Simulation summary

With GGA-PBEsol, we obtain for CrCo2Ge Heusler alloy (-3% biaxial strain in the (110) plane) an atomic orbital magnetic moment (most magnetic element) of -0.007 μ_B and a mean in-plane stress σ∥ (positive = tensile) of -15.36 GPa.

With PET-OMat-S+D3(BJ) (machine-learned potential), we obtain for rhombohedral Ga6AlAs6Sb (R3m, no. 160) (+3% biaxial strain in the (11-20) plane, other dimensions held) an energy relative to the unstrained structure of 19.38 meV atom⁻¹ and a mean in-plane stress σ∥ (positive = tensile) of 4.096 GPa.

With PBEsol+DMFT, we obtain for trigonal HfZrV2N4 (P3m1, no. 156) a maximum long-time d-shell magnetic moment in the paramagnetic phase of 1.061 μ_B, a maximum instantaneous local moment of a d shell of 2.087 μ_B and a quasiparticle mass renormalization of 1.870.

With MN12-SX, we obtain for trigonal CuSiF6 (P-31c, no. 163) a net magnetic moment μ of 0.12 μ_B/atom.

With SevenNet-0 (machine-learned potential), we obtain for Ti3VO8 (Immm) (-0.75% biaxial strain in the (100) plane) a V/N of 10.5 Å3/atom.

With MACE-MPA-0 (machine-learned potential), we obtain for orthorhombic TiRu4Al3 (Cmcm, no. 63) a V/N of 13.9 Å3/atom.

With r2SCAN+rVV10, we obtain for monoclinic TiPtS3Se (Pm, no. 6) an average nearest-neighbor distance at the 8-coordinate Ti site of 2.617 angstrom.

Calculations on MnTe (P63/mmc) with revTPSS yield a net magnetic moment μ of 0.00 μ_B/atom.

With vdW-DF-cx, we obtain for hexagonal AuZn5 (P-62m, no. 189) a density of states within about 0.2 eV of the Fermi energy of 0.161 states/eV per atom.

Calculations on monoclinic AgAu3Sn (C2/c, no. 15) with r²SCAN yield a lowest optical phonon frequency at Γ (imaginary shown as negative) of 29.98 cm-1.

Calculations on tetragonal Hf4Nb4Mo (I4/mmm, no. 139) (-1.2% uniaxial strain along [100]) with r²SCAN yield a density of states within about 0.2 eV of the Fermi energy of 1.408 states/eV per atom, an energy relative to the unstrained structure of 1.355 meV atom⁻¹ and a σ (uniaxial, tension positive) of -1.725 GPa.

With DD-RSH-CAM, we obtain for HfZr3O8 (I-42m) (+1.5% biaxial strain in the (100) plane, other dimensions held) a theoretical direct band gap of 6.764 eV and a median optical transition energy E_med of 10.89 eV.

Calculations on tetragonal ReCoIn (I4mm, no. 107) with GGA-PBEsol yield a formation energy of 0.21 eV atom⁻¹.

Calculations on tetragonal Zr4Ti4Ag3Hg (I4mm, no. 107) with SevenNet-l3i5 (machine-learned potential) (remark: without LO-TO splitting) yield a highest Γ-point phonon frequency of 220 cm-1.

With r2SCAN+rVV10, we obtain for rhombohedral IrTe6Br3 (R-3c, no. 167) (+0.75% uniaxial strain along [0001]) an orientationally averaged effective hole mass (harmonic average) of 0.656 m_0, an energy relative to the unstrained structure of 0.301 meV atom⁻¹ and a σ (uniaxial, tension positive) of 0.446 GPa.

Calculations on Nb3V5Pt (Imm2) with PET-OMat-S (machine-learned potential) yield a formation energy of -0.13 eV atom⁻¹.

Calculations on Nb2MoWSe8 (Pm) with MVS yield a density of states within about 0.4 eV of the Fermi energy of 0.371 states/eV per atom.

With HSE, we obtain for LaPd6Pb (P4/mmm) a theoretical bandgap energy of 0.00 eV.

With r2SCAN+SOC, we obtain for MnCo2Al3 (I4/mmm) (remark: doubtful: the run may have ended in a false, metastable or unconverged electronic or spin state) a net magnetic moment μ of 0.67 μ_B/atom.

With PBE0, we obtain for hexagonal NaPuCO5 (P63/mmc, no. 194) (+3.6% biaxial strain in the (11-20) plane, other dimensions held) a theoretical bandgap energy of 5.22 eV.

With GGA-PBEsol, we obtain for FeCo2Se4 (C2/m) a formation energy of -0.34 eV atom⁻¹.

With LDA, we obtain for dry ice (CO2) (remark: doubtful) an orientationally averaged effective hole mass (harmonic average) of 3.510 m_0.

With r²SCAN, we obtain for tetragonal Mg2CuAlSe4 (I-42m, no. 121) an orientationally averaged effective hole mass (harmonic average) of 0.965 m_0, a VRH shear modulus G of 22.41 GPa, an E_VRH of 59.68 GPa, a C11 of 75.89 GPa and a C12 of 49.52 GPa.

With HSEsol, we obtain for trigonal Ti2C (P-3m1, no. 164) a theoretical bandgap energy of 0.00 eV.